First-principles data

Crystal & Symmetry & Method & Formation energy from the elements [eV per atom] \\
\hline
Ag1 Br6 Se2 & P$\bar{1}$, #2 & r²SCAN+rVV10 & -0.17 \\
Al2 Co1 Fe1 Ir2 Zr2 & P$\bar{4}$m2, #115 & DFT (r2SCAN) & -0.73 \\
La2Ag3AuZn4 & P-4m2 & DFT (r2SCAN) & -0.33 \\
Al3 Co1 Ti12 & P4/mmm, #123 & DFT (r2SCAN) & -0.18 \\